L21 Cu2ZrAl / r²SCAN / ω_max 292 cm^-1 / average phonon frequency 174 cm^-1 / Debye temperature from the first moment of the phonon density of states 334 K / largest gap in the phonon spectrum 39 cm^-1 / zero-point vibrational energy 32.4 meV/atom / constant-volume specific heat capacity at 298 K 0.380 kJ/(kg K)
Hf2ZrGeO8 (I-42m), holes / HSE06 + spin-orbit coupling / Seebeck coefficient S at T = 900 K and doping concentration 1e+18 cm⁻³ 854 uV/K / Seebeck coefficient S at T = 900 K and doping concentration 1e+19 cm⁻³ 655 uV/K / Seebeck coefficient S at T = 900 K and doping concentration 1e+20 cm⁻³ 457 uV/K / Seebeck coefficient S at T = 900 K and doping concentration 1e+21 cm⁻³ 262 uV/K